[r²SCAN] gadolinium copper aluminum germanide (GdCuAl4Ge2) in R-3m, cell parameters taken from GdAuAl4Ge2: magnetic moment = 0.89 μB per atom
[PBEsol+SOC] manganese ruthenium gold antimonide (Mn2RuAuSb2) in P-4m2, uniaxial strain ∥ [110]: +3%, transverse dimensions constant: magnetic moment = 1.19 μB per atom
[MS2] niobium molybdenum titanium oxide (NbMoTi2O8) in C222: magnetic moment = 0.25 μB per atom
[GGA-PBEsol] Fe2NiPd intermetallic in P4/nmm: magnetic moment = 1.59 μB per atom